Calculated properties

RuNi3Al4 in P4/mmm; HSE06; K0 182 GPa
CaSnPbTe₃ in #44; PET-OMAD-S (machine-learned potential) (remark: without LO-TO splitting); highest optical phonon frequency at Γ 161 cm-1
SnGeSSe in #160; r²SCAN+rVV10; average electron effective mass 0.29 mₑ
Ba₅Mg in #123; HSE06 (remark: doubtful: it includes the strain energy of another functional's geometry); formation energy per atom -0.01 eV per atom
Na₂MnSnS₄ in #82, +3% biaxial strain in the (001) plane, other dimensions held; r2SCAN; magnetic moment per atom 0.00 μB/atom
CaPtNiSi₂ in #119; r2SCAN; formation energy per atom -0.82 eV per atom
TiNbWN₃ in #174; MS-B86bl; D(E) averaged from about 0.2 eV below to about 0.2 eV above EF 0.062 states/eV per atom
HgMn₃S₂Te₂ in #160, on the lattice of HgZn3S2Te2; optB88-vdW; magnetic moment per atom 1.78 μB/atom
K₂TeBr₄ in #139; PBEsol; formation energy per atom -1.24 eV per atom
CaLaIn₄ in #44, -2% uniaxial strain along [100]; BEEF-vdW; average volume per atom 28.9 A^3/atom
IBr₃ in #2; r²SCAN+D3(BJ); wavenumber of the lowest-lying optical phonon at the Brillouin zone centre (negative if imaginary) 39.03 cm-1
Bi₄SeTe₅ in #12; HSE06; average volume per atom 35.9 A^3/atom
NbAu₄ in #87, -0.8% uniaxial strain along [001]; r2SCAN; wavenumber of the lowest-lying optical phonon at the Brillouin zone centre (negative if imaginary) 76.26 cm-1
Pt2Mo-type VNi₂, +1% uniaxial strain along [001]; r2SCAN (remark: without LO-TO splitting); highest optical phonon frequency at Γ 278 cm-1
Zr2TiSiO8 in C222; HSE06 (remark: doubtful: it includes the strain energy of another functional's geometry); formation energy per atom -3.16 eV per atom
stannite Cu₂ZnSiTe₄ in #121, +1.5% uniaxial strain along [110]; HSE06; computed direct band gap 1.074 eV; energy relative to the unstrained structure 1.219 meV per atom; uniaxial stress (tension positive) 1.258 GPa; vs experiment: unstrained Cu2ZnSiTe4 (tetragonal, I-42m): band gap 1.47 eV
CsPbBr₃ (caesium lead bromide) in #167, +3% biaxial strain in the (0001) plane; HSE06; lattice constant a 8.710 Å; c-axis length 19.37 Å; ρ 4.539 g/cm^3; mean NN distance 3.191 Å; shortest Pb nearest-neighbour distance 3.041 Å; largest Pb–ligand distance in the first coordination shell 3.041 Å; vs experiment: unstrained CsPbBr3 (orthorhombic, Pnma): density 4.87 g/cm³ (300 K)
KAlTe₂ in #5; r2SCAN (remark: without LO-TO splitting); highest optical phonon frequency at Γ 370 cm-1
Zr₄Si₂CN in #164; optB86b-vdW; average volume per atom 15.7 A^3/atom
Cd₅SSe₄ in #139; PBEsol; formation energy per atom -0.47 eV per atom
Nb10FeRe in I4/mmm; PBEsol; C13 140.9 GPa; C33 295.1 GPa; C44 49.50 GPa; highest spin magnetic moment among all atomic sites 0.937 Bohr magnetons; ν_VRH 0.371; aggregate compressional wave velocity VP 5.268 km/s
CdI2-type hafnium(IV) sulfide, at 4 GPa; HSE06+D3(BJ); computed direct band gap 2.537 eV
Sn2HfSiO8 in Cmmm, on the lattice of Sn2GeSiO8; HSE06; computed direct band gap 4.932 eV
cubic BaFeO₃ in #221, at 1.5 GPa; rSCAN; D(E) averaged from about 0.2 eV below to about 0.2 eV above EF 0.139 states/eV per atom; spin polarization near the Fermi level 57.31 %; highest spin magnetic moment among all atomic sites 3.427 Bohr magnetons
In₂Ga₂AsP₃ in #160, at 1 GPa; SOGGA; average volume per atom 22.9 A^3/atom
BaRh₂GaAs in #107, +1% biaxial strain in the (100) plane; MS-PBEl; computed energy gap 0.00 eV
Ba₄Pt₄ZnCd₃ in #44; r2SCAN; ρ 8.524 g/cm^3; mean NN distance 2.913 Å; lattice constant a 4.610 Å; unit-cell parameter b 17.88 Å; c-axis length 8.189 Å; average distance from Zn to its 3 nearest neighbors 2.595 Å
Hf₂WSi₆ in #21; AM05; D(E) averaged from about 0.2 eV below to about 0.2 eV above EF 0.227 states/eV per atom
F (elemental fluorine) in #166, at 4.5 GPa; BLYP+D3; average volume per atom 11.7 A^3/atom
LuRhAu₂ in #123; HSE06; computed energy gap 0.00 eV
AgNiP in #187; r2SCAN; average volume per atom 14.9 A^3/atom
Rb₂KTlBr₄ in #10; RS-DDH; computed energy gap 5.97 eV